Computed values

Task: estimate the rev-vdW-DF2 result for RhCl(CO)$_{2}$ on the (211) surface of rhodium precovered with 7.5 CH$_{3}$ species per nm² (periodic surface cell of 1.07 square nanometres) (remark: the layer rearranges into a higher form than its reference, and a lower one may exist).
Answer: shortest Rh(adsorbate)–Rh(surface) bond length 2.59 Å, closest C(ads)–Rh(surf) contact 2.00 Å, closest Cl(ads)–Rh(surf) contact 2.42 Å, max. Rh-C bond length (adsorbate) 1.98 Å, d(C–O) in the adsorbate 1.18 Å and d(Rh–Cl) in the adsorbate 2.40 Å